[HSE06 on r²SCAN geometries] amorphous InGaZnO4 (cooled at 270 K/ps), Ga atom (bonded to 4 O; 1.55 Å from the defect) at an O vacancy (charge +2; the missing O was bonded to 1 In and 2 Ga; nearest metals Ga at 1.6 Å, Ga at 2.1 Å, In at 2.3 Å, In at 3.3 Å and Zn at 3.6 Å) (remark: such values missed their lab check; a learned potential made the glass; includes a lasting rearrangement of the glass): ⁷¹Ga quadrupole coupling C_Q (eQV_zz/h) = -14.9 MHz